DFT results

* F/NH-terminated β-Si3N4(0001) (6.0 F/nm², 6.0 NH/nm²), etch step (*N)2(*NH)SiF + HF(g) + HF(g) → (*N)2SiF2···*NH2 + HF(g) (HF adding across the Si-N back bond (to *NH), with a second HF as the proton's relay), computational cell spanning 1.50 nm² in the surface plane: HSE06-D3(BJ)//r²SCAN+rVV10 (remark: not checked against measurements) coadsorption energy E_coads of both reactant molecules (negative = bound) -0.65 eV, reaction energy ΔE_r (free reactants → free products) 0.32 eV, final-state energy relative to the separated reactants (products still adsorbed) -0.02 eV, energy required to desorb the volatile reaction product 0.34 eV
* Si(100)-(2×1), with one H on each dimer atom, etch step (*Si)Si(OH)3 + H2O(g) + NH3(g) → *SiH + NH3(g) + Si(OH)4(g) (H2O breaking the last Si-Si back bond, with NH3 as the proton's relay; once the site has reacted with 2 H2O), 1.18 nm² cell: RPBE//r²SCAN+rVV10 (remark: not checked against measurements) coadsorption energy of the two molecules before reaction (negative = bound) -0.45 eV, reaction energy ΔE = E(separated products) − E(separated reactants) -1.63 eV, E(adsorbed products) − E(separated reactants) -1.34 eV, E_des of both gaseous products -0.29 eV
* amorphous SiO2 with 4.1 OH per nm², etch step (*O)3Si(OH) + HF(g) + MeOH(g) → (*O)3SiF + CH3OH(g) + H2O(g) (HF replacing OH, with MeOH as the proton's relay), at a site where one Si atom starts bonded to O at 1.59, O at 1.61, O at 1.64, O at 1.65 Å, 1.45 nm² cell: ωB97M-V//r²SCAN+rVV10 (remark: not checked against measurements; one patch of a glass that a learned potential made; one site of one small amorphous model; the surface is metastable, as it has a lower form) coadsorption energy of the two molecules before reaction (negative = bound) -1.33 eV, reaction energy ΔE = E(separated products) − E(separated reactants) -0.11 eV, E_rxn at the best site found, isolated reactants to isolated products -0.29 eV, E(adsorbed products) − E(separated reactants) -0.92 eV
* Si0.5Ge0.5(100)-(2×1), with one H on each dimer atom, etch step (*Ge)2(*SiH)GeH + HF(g) + HF(g) → (*Ge)2(*SiH)GeF + HF(g) + H2(g) (HF replacing H, with a second HF as the proton's relay), simulation cell with a 1.22 nm² cross-section parallel to the surface: rev-vdW-DF2//r²SCAN+rVV10 (remark: not checked against measurements; one random arrangement of the alloy) coadsorption energy of the two molecules before reaction (negative = bound) -0.51 eV, reaction energy ΔE = E(separated products) − E(separated reactants) -0.40 eV, E(adsorbed products) − E(separated reactants) -0.88 eV, E_des of both gaseous products 0.48 eV
* (2×1)-reconstructed Ge(100) with OH/H-capped dimers (one of each per dimer), every OH on the same side of the row, etch step (*Ge)2(*GeH)Ge(OH) + HF(g) + H2O(g) → (*Ge)2(*GeH)GeF + H2O(g) + H2O(g) (HF replacing OH, with H2O as the proton's relay), at a site where one Ge atom starts bonded to O at 1.80, Ge at 2.44, Ge at 2.45, Ge at 2.51 Å, 1.28 nm² cell: r²SCAN+rVV10 (remark: not checked against measurements) coadsorption energy of the two molecules before reaction (negative = bound) -1.46 eV, reaction energy ΔE = E(separated products) − E(separated reactants) -0.29 eV, E(adsorbed products) − E(separated reactants) -1.23 eV, E_des of both gaseous products 0.94 eV